Calculated properties

We ran HSE06 on a nitrogen vacancy in GaN (gallium mononitride) (charge +2, spin 1/2, about C3v symmetry, nucleus: Ga with 4 N at 1.94 to 1.95 Å, 3.25 Å from the atom with the most spin) (remark: this charge is never the stable one; rough, as it's sensitive to the k-mesh; the isotropic part lacks core polarization) and found that its smallest-magnitude principal value of the ⁶⁹Ga hyperfine tensor is 23.5 MHz, its intermediate-magnitude principal value of the ⁶⁹Ga hyperfine tensor is 23.5 MHz and its ⁶⁹Ga A-tensor eigenvalue of largest magnitude is 25.9 MHz. We ran HSE06 on a fluorine substitutional on oxygen complexed with a gallium vacancy in beta-gallium sesquioxide (charge -1, spin 1/2, on the Ga site with 4 O at a mean 1.84 Å and the O site with 3 Ga at a mean 1.91 Å, about Cs symmetry, nucleus: Ga with 4 O at 1.82 to 1.86 Å, 4.28 Å from the atom with the most spin) (remark: the isotropic part lacks core polarization) and found that its smallest-magnitude principal value of the ⁶⁹Ga hyperfine tensor is -3.21 MHz, its intermediate-magnitude principal value of the ⁶⁹Ga hyperfine tensor is -4.42 MHz and its ⁶⁹Ga A-tensor eigenvalue of largest magnitude is -4.44 MHz. We ran HSE06 on a tungsten substitutional on indium complexed with a zinc vacancy in InGaZnO4 (indium gallium zinc oxide) (#10) (Ga and Zn ordered in rows, charge +2, spin 1/2, on the In site with 6 O at a mean 2.19 Å, about C1 symmetry, nucleus: Ga with 5 O at 1.87 to 2.18 Å, 1.87 Å from the atom with the most spin) (remark: not fully relaxed; the isotropic part lacks core polarization) and found that its smallest-magnitude principal value of the ⁶⁹Ga hyperfine tensor is -101 MHz, its intermediate-magnitude principal value of the ⁶⁹Ga hyperfine tensor is -102 MHz and its ⁶⁹Ga A-tensor eigenvalue of largest magnitude is -104 MHz.